First-principles data

When monoclinic tantalum nitride (Ta₃N) (C2/m, No. 12) is calculated with DFT (r2SCAN), the shear modulus is 106 GPa and the Young's modulus is 279 GPa. We ran a dielectric-dependent hybrid + SOC on β-Al₀.₂₅Ga₁.₇₅O₃/β-Al₁.₂₅Ga₀.₇₅O₃ grown on β-AlGaO₃(001) and found that its electron barrier from the first layer into the second is 1.01 eV, its calculated first layer's gap is 5.45 eV and its calculated second layer's gap is 6.64 eV. We ran r²SCAN+rVV10 on cubic LiBr(110) deposited on cubic GaP(110), coincidence cell 2 and found that its work of separation is 0.745 J/m², its shortest distance across is 2.63 Å and its interface dipole is -0.884 eV. We ran r²SCAN+rVV10 on hexagonal GaS(0001) deposited on rhombohedral Bi₂Se₃(0001) and found that its work of separation is 0.213 J/m², its shortest distance across is 3.46 Å and its interface dipole is -0.0625 eV. We ran r²SCAN+rVV10 with HSE06 band edges on Fd-3m C(110) on P21/c As2Se3(010) and found that its valence offset (film less substrate) is -0.626 eV and its conduction offset (film less substrate) is 2.71 eV. When hexagonal Ru(0001) deposited on cubic Li₂Te(111) is calculated with r²SCAN+rVV10 (remark: this method failed a lab check: work of separation), the work of separation is 1.11 J/m². When TiGe₂ in contact with Si(001) is calculated with r²SCAN with HSE06 band edges, the electron barrier is 0.281 eV and the hole barrier is 0.838 eV. When ZrS2 on ZrSeS is calculated with r²SCAN+rVV10 with HSE06 band edges (remark: this method failed a lab check: barrier for holes), the hole barrier from the lower sheet into the upper is 0.742 eV. When NiAl(110)/Al-terminated Ta₂AlC(0001) is calculated with r²SCAN+rVV10, the work of separation is 3.25 J/m², the work of adhesion (at most twice the metal's surface energy) is 3.25 J/m² and the spacing is 2.20 Å. We ran r²SCAN+rVV10 with HSE06 band edges on P63/mmc Ti2AlC(0001) on Fm-3m MgO(100) (remark: this method failed a lab check: a barrier's change between two metals on one substrate) and found that its electron barrier is 2.32 eV and its hole barrier is 4.37 eV. We ran r²SCAN+rVV10 with HSE06 band edges on the tetragonal BiOF(001)/4H SiC(112̄0) heterojunction and found that its valence offset (film less substrate) is -2.83 eV and its conduction offset (film less substrate) is -1.77 eV. We ran r²SCAN+rVV10 on fcc Pb(110) deposited on rhombohedral GeTe(112̄0) (remark: this method failed a lab check: work of separation) and found that its work of separation is 0.622 J/m².